Calculated properties

Compound & Method & Remark & BDE at 0 K [eV] \\
\hline
gas-phase dissociation In(iPr)2 → In(iPr) + iPr & r²SCAN-D4//ωB97X-D3(BJ) & not checked against measurements & 0.73 \\
dissociation of WHF5 into WF5 and H in the gas phase & CCSD(T)//ωB97X-D3(BJ) & not checked against measurements & 1.99 \\
loss of one Au atom from Au(C2H4) to give C2H4 in the gas phase & r²SCAN-D4//ωB97X-D3(BJ) & not checked against measurements & 0.81 \\
dissociation of RhFCl into RhCl and F in the gas phase & r²SCAN-D4//ωB97X-D3(BJ) & not checked against measurements & 4.22 \\
gas-phase dissociation FeCpMe(CO) → FeCpMe + CO & B2GP-PLYP-D3(BJ)//ωB97X-D3(BJ) & not checked against measurements; a structure keeps a stray imaginary mode & 0.90 \\
the gas-phase dissociation Al(NEtMe2) → Al + NEtMe2 & r²SCAN-D4//ωB97X-D3(BJ) & not checked against measurements & 0.72 \\
gas-phase dissociation Mg(NMe2)(OH) → Mg(OH) + NMe2 & B2GP-PLYP-D3(BJ)//ωB97X-D3(BJ) & not checked against measurements & 2.84 \\
reaction Ta(SiH3)Cl4(g) → TaCl4(g) + SiH3(g) & r²SCAN-D4//ωB97X-D3(BJ) & not checked against measurements & 1.83 \\